Crystal, Symmetry, Functional, Result, lab value
ZnO, "P6₃mc, #186", r²SCAN shifted to the HSE06 gap, long-wavelength index of refraction 1.96; ε_inf 3.83; real part of the complex refractive index at 589 nm 2.09; Δn(λ → ∞) 0.002; Δn(589 nm) 0.000; direct absorption onset at α = 1 μm⁻¹ 2.44 eV, "ZnO (phase not stated): refractive index 1.99 (at 589 nm, single value); ZnO (wurtzite, P63mc): electronic permittivity 3.75; ZnO (zincite, P63mc): size of the birefringence 0.016 (at 589 nm, uniaxial positive)"
VKRb₂H₆, "Fm3̄m, #225", r²SCAN shifted to the HSE06 gap, long-wavelength index of refraction 1.65; ε_inf 2.71; real part of the complex refractive index at 589 nm 1.67; reciprocal dispersive power 30; direct absorption onset at α = 1 μm⁻¹ 3.18 eV; calculated E_onset − E_g 0.02 eV, -